DFT results

DFT (r2SCAN) run on Hf2NbWC4 (space group P-1), Mn substituting for Nb, 1 in 4 (remark: doubtful) finished: density of states within about 0.4 eV of the Fermi energy = 0.304 states/eV per atom, net spin magnetisation per cell = 3.094 μ_B, largest on-site spin moment = 3.022 μ_B
hybrid DFT (HSE06) run on AlPt3Mg2 (space group #65), Cd replacing Mg (site 3 of 3), 1 in 12 finished: density of states within about 0.4 eV of the Fermi energy = 0.178 states/eV per atom
r2SCAN+SOC run on Hf5Si3 (space group #162) finished: density of states within about 0.4 eV of the Fermi energy = 0.462 states/eV per atom
DFT (PBEsol) run on PbCuK2N6O12 (space group #69), neutral N vacancy, 44-atom cell finished: density of states within about 0.4 eV of the Fermi energy = 0.187 states/eV per atom, spin polarization near E_F = -52.80 %, net spin magnetisation per cell = 2.997 μ_B, largest on-site spin moment = 0.460 μ_B